Computed values

trigonal InCrSnCl6 (P312, #149) was studied in HSE06, where its maximum absolute site-projected moment within Cr spheres equals 2.78 Bohr magnetons.
BaV3(BO3)4 (P1) was studied in HSE06, where its maximum absolute site-projected moment within V spheres equals 1.50 Bohr magnetons.
Within HSE06, Sr3Cu2O4Cl2 (I4/mmm) is found to have a maximum absolute site-projected moment within Cu spheres of 0.66 Bohr magnetons.
Within HSE06, cubic Fr2NaMoCl6 (Fm-3m, #225) is found to have a maximum absolute site-projected moment within Mo spheres of 2.12 Bohr magnetons.
Within HSE06, LiNb7O12 (P21/c) is found to have a maximum absolute site-projected moment within Nb spheres of 0.18 Bohr magnetons.
Within HSE06, triclinic Ni2SbO3 (P-1, #2) is found to have a maximum absolute site-projected moment within Ni spheres of 1.65 Bohr magnetons and a maximum absolute site-projected moment within O spheres of 0.12 Bohr magnetons.
triclinic SrCr(PO4)2 (P-1, #2) was studied in HSE06, where its maximum absolute site-projected moment within Cr spheres equals 1.72 Bohr magnetons.
triclinic La4Ni3FeO12 (P-1, #2) was studied in HSE06, where its maximum absolute site-projected moment within Fe spheres equals 3.72 Bohr magnetons and its maximum absolute site-projected moment within Ni spheres equals 1.42 Bohr magnetons.
Within HSE06, trigonal LiPbMoF6 (P-31c, #163) is found to have a maximum absolute site-projected moment within Mo spheres of 1.75 Bohr magnetons.
Within HSE06, K5O2Cl2 (C2/m) is found to have a maximum absolute site-projected moment within O spheres of 0.50 Bohr magnetons.
orthorhombic RbSnMoF6 (Imma, #74) was studied in HSE06, where its maximum absolute site-projected moment within Mo spheres equals 1.72 Bohr magnetons.
cubic YCu3Pt4O12 (Im-3, #204) was studied in HSE06, where its maximum absolute site-projected moment within Cu spheres equals 0.69 Bohr magnetons and its maximum absolute site-projected moment within Pt spheres equals 0.14 Bohr magnetons.
rhombohedral Mn(CO3)2 (R-3, #148) was studied in HSE06, where its maximum absolute site-projected moment within Mn spheres equals 2.71 Bohr magnetons.
Within HSE06, trigonal HgCrAsO6 (P312, #149) is found to have a maximum absolute site-projected moment within Cr spheres of 1.01 Bohr magnetons.
rhombohedral K4LiCe3Se8 (R-3m, #166) was studied in HSE06, where its maximum absolute site-projected moment within Ce spheres equals 0.99 Bohr magnetons.
orthorhombic Sr2Cu2CoAlO7 (Ima2, #46) was studied in HSE06, where its maximum absolute site-projected moment within Co spheres equals 2.85 Bohr magnetons, its maximum absolute site-projected moment within Cu spheres equals 0.70 Bohr magnetons and its maximum absolute site-projected moment within O spheres equals 0.22 Bohr magnetons.